Computed values

Task: estimate the r²SCAN+rVV10 result for CsGaI4 in I-4, #82.
Answer: Vzz at the Cs nucleus 2.22 ×10²¹ V/m², asymmetry parameter of the electric field gradient at Cs 0.00, absolute value of the nuclear quadrupole coupling constant of cesium 0.184 MHz, frequency of the uppermost Cs NQR line 0.039 MHz, Vzz at the Ga nucleus 0.39 ×10²¹ V/m² and asymmetry parameter of the electric field gradient at Ga 0.00

Task: estimate the r²SCAN+rVV10 shifted to the HSE06 gap result for Na3AcBi2S6 in C2/m, #12.
Answer: refractive index at 589 nm normal to the ab plane 2.72, refractive index along the b axis at 589 nm 2.91 and refractive index for 589 nm light polarised parallel to the a-axis 2.92

Q: What does r²SCAN+rVV10 give for C10H22Cl2CuN2 in C2, #5?
A: The average atomic basin volume of nitrogen from Bader analysis is 8.4 Å^3, the average atomic basin volume of hydrogen from Bader analysis is 6.1 Å^3, the average atomic basin volume of copper from Bader analysis is 12.8 Å^3, the average atomic basin volume of carbon from Bader analysis is 7.9 Å^3 and the average atomic basin volume of chlorine from Bader analysis is 32.2 Å^3.

Task: estimate the r²SCAN+rVV10 result for HgCdTe2 in Cm.
Answer: bulk modulus K 43 GPa

Task: estimate the r²SCAN result for NaV(NH3)O3 in P63, #173.
Answer: in-plane electron effective mass m*ab 27 mₑ and conduction-band effective mass along c 36 mₑ

Q: What does r²SCAN give for Zr4NiC3 in P63/mmc?
A: The CIE L* is 78, the redness (a*) is 2, the yellowness (b*) is 8 and the colour coordinate C* (CIELAB) is 8.

Q: What does r²SCAN give for DyNiAl4 in Cmcm?
A: The interband imaginary permittivity ε″ at 3 eV is 18 and the interband imaginary permittivity ε″ at 5 eV is 8.2.

Q: What does r²SCAN give for LaIn2Sn2 in Cmcm, #63?
A: The plasma frequency is 5.26 eV, the RMS Fermi velocity is 6.80 ×10⁵ m/s, the product of electrical resistivity ρ and carrier mean free path λ is 13.4 ×10⁻¹⁶ Ω m², the lowest Drude plasma frequency is 4.57 eV, the maximum plasma energy ħω_p is 5.80 eV and the ρ0λ along the best axis is 11.5 ×10⁻¹⁶ Ω m².

Task: estimate the r²SCAN+rVV10 result for C12H30N2O14 in P-1, #2.
Answer: hole mass along an axis tilted 9° from [011] 39 mₑ

Q: What does r²SCAN give for WMoFeB2 in Imm2?
A: The worst-axis resistivity scaling figure of merit ρ0 × λ is 19.8 ×10⁻¹⁶ Ω m².

Task: estimate the r²SCAN result for Zr3Ni6Si5 in Pmmn.
Answer: average atomic basin volume of zirconium from Bader analysis 13.0 Å^3, average atomic basin volume of nickel from Bader analysis 12.9 Å^3 and average atomic basin volume of silicon from Bader analysis 14.4 Å^3

Task: estimate the r²SCAN+rVV10 result for Na2SrHgSb2 in Pmc21, #26.
Answer: Fermi-level density of states g(EF) in the presence of SOC 0.004 per eV per atom

Task: estimate the r²SCAN+rVV10 result for AgGe3Te4 in Pm.
Answer: interband imaginary permittivity ε″ at 0.5 eV 36, interband imaginary permittivity ε″ at 0.75 eV 36, interband imaginary permittivity ε″ at 1 eV 20, interband imaginary permittivity ε″ at 1.25 eV 35, interband imaginary permittivity ε″ at 1.5 eV 36 and interband imaginary permittivity ε″ at 2 eV 37

Q: What does r²SCAN shifted to the HSE06 gap give for LiMgAsO4 in Cmcm?
A: The absorption threshold for vertical transitions at α = 1 μm⁻¹ is 5.71 eV, the computed absorption threshold measured from the band-gap energy is 0.26 eV, the absorption threshold for vertical transitions at α = 10 μm⁻¹ is 6.78 eV, the direct-transition absorption coefficient α(589 nm) is 0.00 per μm and the ideal PCE at 0.5 μm absorber thickness (direct transitions only) is 0.0 %.

Q: What does r²SCAN+U give for MgFeAs2O7 in P21/c, #14?
A: The distance to the convex hull is 7 meV/atom and the mass density is 4.21 g cm⁻³.

Q: What does r²SCAN give for ZrTaGa in P4/nmm, #129?
A: The gallium 4p occupation number per atom is 2.5 and the mean energy of the filled gallium 4p states measured from the Fermi level is -2.14 eV.